Calculated properties

Q: What does rSCAN give for Al$_{4}$GaInN$_{6}$ (Cm) (remark: doubtful)?
A: The direction-averaged hole mass m$_{h}$ (harmonic mean) is 0.930 m_0.

Task: estimate the PBE+D3(BJ) result for a nanosheet of MoNbS$_{4}$ (Cm) (2-layer stack).
Answer: density of states within about 0.2 eV of the Fermi energy 0.522 states/eV per atom

Task: estimate the GGA-PBEsol result for TiAu$_{2}$MgGe$_{2}$ (R3m).
Answer: ΔE$_{f}$ -0.37 eV/atom

Task: estimate the GGA-PBE result for a neutral Fe vacancy defect (Va$_{Fe}$) in FeVSb (F$\bar{4}$3m) (24-atom supercell).
Answer: computed electronic gap between occupied and empty levels 0.000 eV

Q: What does r²SCAN give for RuCo (R$\bar{3}$m)?
A: The net spin moment is 1.15 Bohr magnetons per atom.

Task: estimate the GGA-PBEsol result for CuZrSiAs (P4/nmm).
Answer: V/N 15.8 Å³/atom

Task: estimate the GGA-PBEsol result for Cs$_{2}$BrI (P4/mmm).
Answer: computed minimum direct energy gap 3.888 eV

Task: estimate the PET-OMat-S+D3(BJ) (machine-learned potential) result for a neutral Si vacancy defect (VSi) in BeZrSi (Cmcm) ((10$\bar{1}$0) biaxial strain ε = +0.75% (indexed on the ordered crystal's axes), 24 atoms per cell, elemental reference states).
Answer: formation enthalpy 3.70 eV

Q: What does GGA-PBEsol give for ZnMg$_{3}$Si$_{2}$O$_{8}$ (P$\bar{3}$m1)?
A: The computed energy gap is 3.99 eV.

Q: What does GGA-PBE give for a (111) film of CaCl2 (about 8 Å thick, with I for the outermost Cl)?
A: The computed energy gap is 4.24 eV.

Task: estimate the PET-OMat-S (machine-learned potential) result for MoCoNiCu (I-4m2).
Answer: ΔE$_{f}$ 0.12 eV/atom

Q: What does GGA-PBE give for a (111)-cut slab of In (slab thickness of about 8 Å)?
A: The computed energy gap is 0.00 eV.